the Boltzmann equation for a metal (r²SCAN, scaled by Ziman's formula, with PBEsol's spin-orbit correction) gives IrMoTi2 [Fm-3m] a phonon contribution to the resistivity at 77 K from Ziman's formula with the r2SCAN functional and any spin-orbit coupling (SOC) correction of 2.19 uOhm cm.
Boltzmann equation in r²SCAN+U gives AlMoO3 [P21/m] a coherence fraction κ_C/κ_L at room temperature (r2SCAN+U, BTE) of 0.71 % and a mean relative phonon linewidth at room temperature (BTE, r2SCAN+U) of 0.86 %.